| compound | space group | theory | result |
|---|---|---|---|
| Bi2SnAs3 | I4/mmm | r2SCAN+rVV10 | main component Vzz of the EFG tensor at Sn -1.65 ×10²¹ V/m²; Sn-site field-gradient asymmetry parameter 0.00; main component Vzz of the EFG tensor at Bi -2.92 ×10²¹ V/m²; Bi-site field-gradient asymmetry parameter 0.00; Bi NQCC (absolute value) 29.8 MHz; position of the highest-frequency peak in the bismuth NQR spectrum 4.96 MHz |
| Au2Pt | R-3m | r2SCAN meta-GGA | mean net atomic charge of Pt from Bader analysis -0.07 e; mean net atomic charge of Au from Bader analysis 0.03 e |
| SnInAu4Mg2 | R-3m | r2SCAN meta-GGA | 5d orbital population per Au atom (occupied states) 9.7; centre of gravity of the occupied Au 5d states with respect to the Fermi energy -5.17 eV; 5s orbital population per In atom (occupied states) 1.4; centre of gravity of the occupied In 5s states with respect to the Fermi energy -6.32 eV; 5p orbital population per In atom (occupied states) 2.8; centre of gravity of the occupied In 5p states with respect to the Fermi energy -4.01 eV |
| BiSn2Sc5 | I4/mcm | r2SCAN meta-GGA | Sc 3d projected DOS at the Fermi level (states/eV per Sc atom) 1.07; Sn 5s projected DOS at the Fermi level (states/eV per Sn atom) 0.007; Sn 5p projected DOS at the Fermi level (states/eV per Sn atom) 0.20; Bi 6s projected DOS at the Fermi level (states/eV per Bi atom) 0.004; Bi 6p projected DOS at the Fermi level (states/eV per Bi atom) 0.050 |
| Ca5BaTe6 | C2/m | r2SCAN+rVV10 | effective mass of electrons along the crystallographic b axis 0.38 m₀; effective mass of electrons in the plane perpendicular to that direction 0.37 m₀ |
| Mg5TiO10B2 | Pmc21 | r2SCAN shifted to the HSE06 gap | calculated E_onset − Eg 0.60 eV; E_onset (direct absorption, α = 10/μm) 4.80 eV; direct optical absorption coefficient α at λ = 589 nm 0.00 per μm; limiting efficiency of a 0.5-micrometre-thick solar cell based on the direct absorption spectrum 8.3 % |
| PdMgSr | Pnma | r2SCAN meta-GGA | real part ε1 of the complex permittivity for 633 nm light -9.3; imaginary permittivity ε″ at 633 nm 13 |
| HgAsP | P1 | r2SCAN meta-GGA | mean Bader basin volume V_Bader of Hg 26.9 Å3; mean Bader basin volume V_Bader of As 23.3 Å3; mean Bader basin volume V_Bader of P 21.9 Å3 |